First-principles data

At the HSE06 hybrid DFT level, GdPt5Al2 (#139) shows an elastic constant C13 of 141.6 GPa, an elastic constant C33 of 262.5 GPa, an elastic constant C44 of 86.62 GPa, a max. atomic spin moment ms of 7.055 Bohr magnetons, a VRH Poisson's ratio of 0.324 and a longitudinal acoustic velocity (polycrystalline average) of 4.275 km/s.